Computed values

## ZrN (zirconium nitride) [P6̄2m], at the lattice parameters of ZrO
TM results
electronic DOS in a window of about ±0.2 eV centered on the Fermi energy: 0.505 states/eV per atom

## Ca-Ag-In compound CaAg₂In [Fm3̄m], under an applied pressure of 6 GPa
r²SCAN-L results
electronic DOS in a window of about ±0.2 eV centered on the Fermi energy: 0.424 states/eV per atom
mean carrier speed at the Fermi energy: 7.943 10⁵ m/s

## Ti3IrGa5 [P-62m]
MS-PBEl results
electronic DOS in a window of about ±0.2 eV centered on the Fermi energy: 0.617 states/eV per atom

## As3BN4 [P-43m]
PBEsol+SOC results
electronic DOS in a window of about ±0.2 eV centered on the Fermi energy: 0.543 states/eV per atom